Simulation summary

[r2SCAN meta-GGA] HF (hydrogen fluoride) (#36): net magnetic moment μ = 0.00 μB per atom